GGA-PBEsol predicts that DyCuPb in P4$_2$22 has a mean atomic volume of 24.6 Å³/atom.